First-principles data

With DFT (PBE), we obtain for a (001) film of NiSi (about 8 Å thick, with Al for the outermost Si) (remark: doubtful) a density of states within about 0.2 eV of the Fermi level of 0.357 states/eV per atom.